Calculated properties

## orthorhombic TaHf<sub>5</sub>N<sub>6</sub> (Amm2)
SevenNet-0 (machine-learned potential) results
frequency of the lowest Γ-point optical mode (negative values denote imaginary frequencies): 74.67 1/cm

## Ru11Rh (Pmm2)
SevenNet-l3i5 (machine-learned potential) results
frequency of the lowest Γ-point optical mode (negative values denote imaginary frequencies): 57.97 1/cm

## Sn2GeSi (P-4m2), -1.5% biaxial strain in the (001) plane, other dimensions held
GGA-PBEsol results
calculated bandgap: 0.00 eV

## Au3AgIn (P3m1), +2% biaxial strain in the (0001) plane, other dimensions held
LAK results
calculated bandgap: 0.00 eV

## orthorhombic InB<sub>7</sub>N<sub>8</sub> (Cmm2)
PET-OMat-S+D3(BJ) (machine-learned potential) results
remark: without LO-TO splitting
maximum zone-center phonon frequency (no LO-TO splitting): 1547 1/cm

## cubic InAgAu (F-43m)
PET-OMAD-S (machine-learned potential) results
atomic volume: 21.7 Å³ per atom

## LiGaSSe (P3m1), +2% biaxial strain in the (0001) plane, other dimensions held
PBE+D3(BJ) results
average nearest-neighbor distance: 2.415 Å
shortest center-to-vertex distance in the Ga coordination polyhedron: 2.466 Å
first-shell Ga bond distance (max.): 2.523 Å

## rhombohedral Bi2FeAlO6 (R3), +0.75% uniaxial strain along [0001]
GGA-PBEsol results
remark: not the ground state
a-axis length: 5.468 Å
length of lattice vector c: 13.66 Å
crystallographic density D<sub>x</sub>: 8.406 g cm⁻³
average nearest-neighbor distance: 1.995 Å
shortest center-to-vertex distance in the O coordination polyhedron: 1.884 Å
first-shell O bond distance (max.): 1.978 Å

## K2Zn6O7 (P42/mnm), -0.8% biaxial strain in the (001) plane
GGA-PBEsol results
E(ε) − E(0): 0.869 meV atom⁻¹
mean in-plane normal stress in the tension-positive convention: -1.163 GPa

## orthorhombic Al<sub>7</sub>Cu<sub>4</sub>CoIr<sub>4</sub> (Cmm2), -2.25% biaxial strain parallel to (100), zero out-of-plane strain
DFT-LDA results
average DOS within approximately ±0.4 eV of the Fermi level: 0.436 states/eV per atom
spin polarization ratio near the Fermi energy: -33.74 %
largest on-site spin moment: 1.258 μB
E(ε) − E(0): 20.33 meV atom⁻¹
mean in-plane normal stress in the tension-positive convention: -11.76 GPa

## Gd3PtAu2In (Pnma)
PBE+U results
ΔE<sub>f</sub>: -0.87 eV/atom

## D03 W<sub>3</sub>Ta
GGA-PBEsol results
frequency of the lowest Γ-point optical mode (negative values denote imaginary frequencies): 177.3 1/cm

## L1₂-ordered AgPt<sub>3</sub>, +1.5% (110) biaxial strain
GGA-PBEsol results
remark: doubtful
mean magnitude of the group velocity on the Fermi surface: 3.941 10⁵ m/s

## orthorhombic TiKOSe (Pmm2)
GGA-PBEsol results
atomic volume: 23.1 Å³ per atom

## monoclinic AlY<sub>3</sub>Sc<sub>2</sub>N<sub>6</sub> (P2/m)
GGA-PBE results
average of the 6 shortest interatomic distances from the Y site: 2.385 Å

## rhombohedral NiTiSi<sub>4</sub> (R-3m), -3% [1-100] uniaxial strain
GGA-PBEsol results
atomic volume: 14.3 Å³ per atom